GaP, doped with 10^19 cm⁻³ Be, grown at 1000 °C with anion share 0.58 was studied in HSE (33% exact exchange) defect energies in mass action, where its log10 of the free hole concentration p in cm⁻³ equals 19.00.
Within VASP (PBEsol with hybrid band edges), a crystal of germanium grown at 720 °C with gallium impurities at a density of 10^17.5 cm⁻³ is found to have a log10 of the free hole concentration p in cm⁻³ of 17.50, a log10 dopant solubility [cm^-3] of 20.51 and a thermodynamic supersaturation of -1.12 eV.
GaP, doped with 10^16.7 cm⁻³ Sn, grown at 1000 °C with anion share 0.4 was studied in our DFT code (r²SCAN) (remark: an upper limit), where its log10 of the free hole concentration p in cm⁻³ equals 0.0000.
Within our DFT code (r²SCAN), SnS with Na impurities at 10^19.3 cm⁻³, grown at 700 °C under conditions corresponding to 1 on a scale from anion-poor (0) to anion-rich (1) is found to have a log10 of the free hole concentration p in cm⁻³ of 20.42, a log10 of the compensating charge density in cm⁻³ of 15.21, a log10 dopant solubility [cm^-3] of 20.73 and a thermodynamic supersaturation of -0.410 eV.
MoSe<sub>2</sub> with Nb impurities at 10^20 cm⁻³, grown at 1100 °C under conditions corresponding to 0.7 on a scale from anion-poor (0) to anion-rich (1) was studied in VASP (PBEsol with hybrid band edges), where its log10 of the free hole concentration p in cm⁻³ equals 19.07 and its thermodynamic supersaturation equals -0.573 eV.
SnSe, doped with 10^20.15 cm⁻³ Na, grown at 330 °C with anion share 1 was studied in VASP (PBEsol with hybrid band edges), where its log10 of the free hole concentration p in cm⁻³ equals 20.15, its log10 of the compensating charge density in cm⁻³ equals 16.71, its log10 dopant solubility [cm^-3] equals 19.54 and its thermodynamic supersaturation equals 0.188 eV.
Within our DFT code (r²SCAN), MoS<sub>2</sub>–WS<sub>2</sub> alloy (5% WS<sub>2</sub>) doped with Ta to 10^20.6 cm⁻³, grown at 800 °C, anion share 1 and a hydrogen partial pressure of 10^−4 bar, with a post-growth anneal at 675 °C (remark: hydrogen from H2 or its compound with the anion, whichever gives it the lower chemical potential) is found to have a log10 of the free hole concentration p in cm⁻³ of 20.60, a log10 dopant solubility [cm^-3] of 20.39 and a thermodynamic supersaturation of 0.123 eV.
Within our DFT code (r²SCAN), BAs with Ge impurities at 10^19.75 cm⁻³, grown at 800 °C under conditions corresponding to 1 on a scale from anion-poor (0) to anion-rich (1) is found to have a log10 of the free hole concentration p in cm⁻³ of 19.75, a log10 of the compensating charge density in cm⁻³ of 17.09 and a thermodynamic supersaturation of 0.626 eV.
Within VASP (PBEsol with hybrid band edges), CuGaSe<sub>2</sub> doped to 10^20.2 cm⁻³ with zinc and prepared at a growth temperature of 950 °C, a copper share of 1 and an anion share of 1 is found to have a log10 of the free hole concentration p in cm⁻³ of 18.56, a log10 of the compensating charge density in cm⁻³ of 20.57 and a thermodynamic supersaturation of -0.443 eV.
Within HSE (33% exact exchange) defect energies with PBEsol corrections in mass action, Mg/O co-doped GaAs (Mg: 10^16.5 cm⁻³, O: 10^15 cm⁻³, growth temperature: 800 °C, anion share: 0.05) is found to have a log10 of the free hole concentration p in cm⁻³ of 16.49 and a log10 of the compensating charge density in cm⁻³ of 14.23.
Within our DFT code (r²SCAN), MoS<sub>2</sub> with Nb impurities at 10^18.7 cm⁻³, grown at 650 °C under conditions corresponding to 1 on a scale from anion-poor (0) to anion-rich (1) is found to have a log10 of the free hole concentration p in cm⁻³ of 18.19, a log10 dopant solubility [cm^-3] of 20.31 and a thermodynamic supersaturation of -0.672 eV.
Within VASP (PBEsol), 4H-SiC, doped with 10^20.5 cm⁻³ Al, grown at 2200 °C with anion share 1 is found to have a log10 of the free hole concentration p in cm⁻³ of 20.50, a log10 dopant solubility [cm^-3] of 20.70 and a thermodynamic supersaturation of -0.202 eV.
GeSi:Ga (10% Si, N_Ga = 10^19.8 cm⁻³, T<sub>growth</sub> = 900 °C) was studied in our DFT code (r²SCAN), where its log10 of the free hole concentration p in cm⁻³ equals 19.80, its E<sub>A</sub> − E<sub>V</sub> equals 0.0116 eV and its log10 dopant solubility [cm^-3] equals 20.92.
GaP–GaAs mixed crystal with 37% GaAs and Be impurities at a density of 10^19.15 cm⁻³ (growth conditions: 950 °C, anion share 0.4) was studied in our DFT code (r²SCAN), where its log10 of the free hole concentration p in cm⁻³ equals 19.15, its E<sub>A</sub> − E<sub>V</sub> equals 0.0322 eV and its thermodynamic supersaturation equals -0.623 eV.
Within VASP (PBEsol with hybrid band edges), WSe<sub>2</sub> with Ta impurities at 10^20.64 cm⁻³, grown at 900 °C under conditions corresponding to 0.6 on a scale from anion-poor (0) to anion-rich (1) is found to have a log10 of the free hole concentration p in cm⁻³ of 20.64, an E<sub>A</sub> − E<sub>V</sub> of 0.158 eV and a thermodynamic supersaturation of -0.0127 eV.
ZnTe, doped with 10^17 cm⁻³ Cu, grown at 400 °C with anion share 1 was studied in VASP (PBEsol), where its log10 of the free hole concentration p in cm⁻³ equals 17.57, its E<sub>A</sub> − E<sub>V</sub> equals 0.0622 eV and its thermodynamic supersaturation equals -0.685 eV.